Calculated properties

According to PBE0, Ca4HfTi3Si4O20 (P-1, no. 2) has a formation energy from the elements of -3.23 eV/atom.
At the DFT-r2SCAN level, Li2Ca2Cu3Zn12 (R-3m, no. 166) shows a modulus of rigidity of 45 GPa and a Young modulus of 114 GPa.